gas-phase reaction Pd(dmp)2 → Pd(dmp) + dmp, dmp: 3-dimethylaminopropyl by a collision-limit estimate on ωB97M-V//PBE0-D3(BJ) (remark: not checked against measurements; unsure, as CCSD(T) disagrees) → log10 of an upper bound on the high-pressure rate constant in s⁻¹ (200 °C) -13.8, log10 of an upper bound on the high-pressure rate constant in s⁻¹ (300 °C) -7.4, log10 of an upper bound on the high-pressure rate constant in s⁻¹ (400 °C) -2.9
Al2O3 on 4H-SiC(0001), Al atom (bonded to 3 O at 1.80 to 1.88 Å and 1 C at 1.99 Å; 3.1 Å from the defect's centre; 0.9 Å into the amorphous Al2O3 from the interface at the C face (000-1) of 4H-SiC) at a C dangling bond (backed by three Si) (charge 0; spin moment 1 μB; 1.1 Å into the 4H-SiC from the interface at the C face (000-1) of 4H-SiC) in a stack by r2SCAN ΔSCF on HSE06 geometries (remark: atoms' shifts narrowly missed their lab check; one small model of the interface; the mean of any spin-split line; the frozen core made Al's shifts 12% off in test molecules) → core-level Al 2p binding-energy shift (relative to the mean line inside the amorphous Al2O3 without the defect) -0.44 eV
amorphous SiO2 with 4.1 OH per nm², band of the O-H stretch of OH bonded to Si (one mode per cell) at the reacting site after the step O-H* + O-MoCl4* → (O)2MoCl3* + HCl (earlier: MoCl5 binds at O-H and loses Cl as HCl), 1.5 nm² cell by r2SCAN+rVV10 (remark: such values missed their lab check in r2SCAN+rVV10; one small patch, and a learned potential made the glass; the product may have lower forms) → harmonic wavenumber 3820 cm-1, anharmonic wavenumber (Morse estimate) 3634 cm-1, harmonic wavenumber with D in place of H 2782 cm-1
TaNI3 adsorbed on the N-terminated (10-11) surface of ε-TaN by rev-vdW-DF2 (remark: this method missed its lab check; some starts fell apart, so it may be short-lived) → formation energy (against Ta(s), HI(g), NH3(g) and H2(g)) -7.55 eV
Ir(CH2CHCH) adsorbed on the Al/Ir-terminated IrAl(110) surface by rev-vdW-DF2 (remark: this method missed its lab check) → formation energy (against Ir(s), CH4(g) and H2(g)) 3.58 eV
Ir thermal ALD on Ir(111) with IrCl(CO)3 as the precursor and HCHO as the co-reactant, doses: 10 Pa for 2 s then 100 Pa for 10 s, with 5 s purges by a mean-field microkinetic model on optB88-vdW//rev-vdW-DF2 (worse than guessing on published processes) (remark: this model missed its lab check; the model has no sink for the precursor's carbon, so any that stays limits growth; no sign that the precursor is stable) → highest temperature of the ALD window (scanned from 50 to 400 °C) 250 °C
HCl adsorbed on the clean RuAl(110) surface, non-dissociative adsorption, θ = 1.00 nm⁻² by RPBE (remark: at best metastable, as a reacted form is lower in r2SCAN+rVV10) → shortest bond from adsorbate Cl to surface Ru 2.77 Å
hydroxylated m-ZrO2(-111) surface (4.5 bridging OH/nm²), inhibitor layer of acetylacetone (enol) (bound by Hacac + OH* → C5H7O2* + H2O), supercell area 1.33 nm², surface density 0.8 molecules per nm² by r2SCAN+rVV10 → highest occupied level of the slab (relative to vacuum) -5.74 eV, lowest unoccupied level of the slab (relative to vacuum) -2.17 eV
amorphous LaAlO3, reaction La-O + H2O → La-OH + H-O of one molecule with one La-O bond, at one 2.48 Å bond picked as typical, with the attacked La bonded to 8 O, and the leaving O to 4 La at angles of 94°, 98° and 147° to the bond, in the product by r2SCAN+rVV10 (remark: a learned potential made the glass; other bonds change too; the attacked bond doesn't fully break) → Bader charge of the attacked La 2.15 e, Bader charge of the leaving O -1.35 e, Bader charge of the molecule's O -1.32 e, Bader charge of the transferred H 0.59 e
AlI3* + RhCl3* -> AlClI3* + RhCl2* on Al/Rh-terminated RhAl (110) by optB88-vdW//rev-vdW-DF2 (remark: the same calculation in rev-vdW-DF2 missed its lab check; close to its periodic image, so may depend on the cell's size; further bonds break past the saddle) → activation barrier from the separately adsorbed reactants 0.12 eV
Sn/1H-WSe2 free-standing monolayer with two adjacent top-face Se monovacancies (one Sn atom), adatom arriving from the upper side, at its relaxed position, 79-atom periodic layer by HSE06+rVV10 on r2SCAN+rVV10 geometries → highest filled level relative to the vacuum (on the atom's side) -5.29 eV, lowest empty level relative to the vacuum (on the atom's side) -4.43 eV
solid Mo(C11H19N2)3(NMe2) (C11H19N2 has SMILES CC(C)(C)c1cc(C(C)(C)C)[n-]n1), molecular crystal, space group P-1, 2 formula units per primitive cell, an ordered model of a disordered crystal by rev-vdW-DF2 → density 1.211 g/cm³